Simulation summary

- monoclinic Ag1 Ba2 Cu3 O4 (C2/m): MS2 (remark: doubtful: it includes the strain energy of another functional's geometry) E$_{f}$ -1.36 eV/atom